At the optB88-vdW level, Se substituting for Te (site 5 of 5) in HfTi4Te10 (P-3m1) (1 in 30) shows an average DOS within approximately ±0.4 eV of the Fermi level of 0.505 states/eV per atom.
At the DFT-PBEsol level, neutral antisite copper on the platinum sublattice in Cu5GePt2 (Pbam, orthorhombic) (simulation box of 32 atoms) shows an average DOS within approximately ±0.4 eV of the Fermi level of 0.340 states/eV per atom.
At the MS-PBEl level, Ge2Ru2Zr (I4/mmm, tetragonal) shows an average DOS within approximately ±0.4 eV of the Fermi level of 0.416 states/eV per atom.
At the optB88-vdW level, a cadmium dopant on a magnesium site (next to 4 Ir, 4 Mg and 3 Si) in Ir2Mg3Si2Zn (P3m1, trigonal) (1 in every 12 substituted) shows an average DOS within approximately ±0.4 eV of the Fermi level of 0.246 states/eV per atom.
At the DFT-PBEsol level, an aluminum dopant on a gallium site (next to 4 Co and 4 Fe) in Co3FeGa4 (P4/mmm, tetragonal) (Al doping level: 12.5%) shows an average DOS within approximately ±0.4 eV of the Fermi level of 0.679 states/eV per atom, a spin polarisation of the electronic states near the Fermi level of -8.19 %, a total spin moment m_s of the cell of 0.298 Bohr magnetons and a maximum spin magnetic moment on a single atom of 0.199 Bohr magnetons.
According to DFT-HSE06, an antimony dopant on a tantalum site in N2TaW (Cmc21, orthorhombic) (1 in every 8 substituted) has an average DOS within approximately ±0.4 eV of the Fermi level of 0.297 states/eV per atom.
At the DFT-r2SCAN level, a rhodium dopant on a titanium site in CoSiTi (P31m, trigonal) (1 in every 9 substituted) shows an average DOS within approximately ±0.4 eV of the Fermi level of 0.634 states/eV per atom.
At the DFT-HSE06 level, Au6Cu5 (Immm) shows an average DOS within approximately ±0.4 eV of the Fermi level of 0.233 states/eV per atom.